Simulation summary

SrTiO3 with the perovskite structure, epitaxial (111) film, -3% in-plane biaxial strain, C2/m symmetry, axes apc ≤ bpc ≤ cpc
functional: GGA-PBEsol
remark: the same calculation in PBEsol on the r2SCAN+rVV10 structure missed its lab check
electronic dielectric constant along a: 6.25
ion-clamped dielectric constant along b: 6.36
high-frequency dielectric constant along c: 6.36

the reaction Ta(N(CH3)2)2(NH3)* → Ta(N(CH3)2)(NH3)* + N(CH3)2* on N-terminated ε-TaN(10-11)
functional: r²SCAN+rVV10//rev-vdW-DF2
remark: the same calculation in rev-vdW-DF2 missed its lab check; close to its periodic image, so may depend on the cell's size
energy barrier for the surface reaction from the adsorbed initial state: 0.94 eV

Me2S2 adsorbed on hydroxylated α-Al2O3(0001), with 15.3 bridging OH per nm², undissociated, 0.73 molecules/nm²
functional: r²SCAN+rVV10
d_min(H···S) for O-H···S hydrogen bonds donated by the surface: 2.48 angstrom

interstitial Cl atom beneath the tetragonal WSi2(112) surface with Si termination, Cl areal density 1.2 nm⁻², energetically preferred site between 2.15 and 4.3 Å deep
functional: RPBE on rescaled rev-vdW-DF2 geometries
remark: the same calculation in rev-vdW-DF2 missed its lab check on pure metals; metastable, as a structure with a displaced host atom lies lower
reaction energy for HCl(g) → Cl(absorbed) + ½ H2(g) (negative if exothermic): 8.61 eV
relative energy (on-surface chlorine taken as zero): 9.92 eV

3C polytype of SiC (F-43m) with arsenic substituting for 6.25% of the carbon at a dopant density of 3.0×10²¹ cm⁻³, periodic dopants in charge state q = 0, undoped lattice parameters from r2SCAN, w/o SOC
functional: r²SCAN
remark: not checked against measurements
ΔE on doping of the lowest split VBM level: -0.948 eV
Bloch spectral weight of the lowest level of the split VBM: 13 %
shift caused by doping in the second lowest of the levels split from the top of the valence band: 0.136 eV
spectral weight w of the second-lowest-lying state split from the VB edge: 84 %

PSG with a cation fraction P/(P + Si) of 1/9 (model Si32P4O74), reaction Si-O + HCl → Si-Cl + H-O of one molecule with one Si-O bond, scission of a representative 1.63 Å bond, with 4 O around the attacked silicon and 2 Si subtending 156° at the leaving oxygen
functional: PBE0-D3(BJ) on r²SCAN+rVV10 geometries
remark: the glass is a bond-switching model; the highest of 3 saddles; a higher saddle may lie on the way
theoretical zone-centre energy gap of the cell at the reaction's saddle point: 7.07 eV

Si dangling bond (backed by two N and one O) with B in place of the Si near the interface of Si4O5N2 on Si(001), 4.1 Å into the a-Si4O5N2 from interface 1
functional: HISS
remark: one site in one model; not checked against measurements
passivation reaction energy (negative if exothermic) exchanging atoms with α-rhombohedral B and Si (Fermi level at mid-gap of Si): -0.83 eV

gas-phase reaction Te(NEtMe)2 + H2O → Te(NEtMe)(OH) + HNEtMe
functional: ωB97M(2)//PBE0-D3(BJ)
remark: not checked against measurements
reaction enthalpy change, ΔH_rxn (298 K): 4.2 kJ mol⁻¹